Computed values

transition-state theory on r2SCAN+rVV10 run on otherwise passivated Si(001)-(2×1):H surface, reaction B(CH3)3(g) → B(CH3)2* + CH3* (dissociative adsorption) at the two atoms of one dimer (bare Si and bare Si), lateral cell size 2.36 nm² (remark: this method missed its lab check on barriers) finished: base-10 logarithm of the forward reaction rate (s⁻¹ per vacant site) for the gaseous reactant at 1 Torr and 400 °C = 2.0, base-10 logarithm of the forward reaction rate (s⁻¹ per vacant site) for the gaseous reactant at 1 Torr and 600 °C = 1.6, base-10 logarithm of the forward reaction rate (s⁻¹ per vacant site) for the gaseous reactant at 1 Torr and 800 °C = 1.3, base-10 logarithm of the forward reaction rate (s⁻¹ per vacant site) for the gaseous reactant at 1 Torr and 1000 °C = 1.2, decadic logarithm of the unimolecular rate constant (s⁻¹) for reaction of the adsorbed complex at 400 °C = 11.5, decadic logarithm of the unimolecular rate constant (s⁻¹) for reaction of the adsorbed complex at 600 °C = 11.6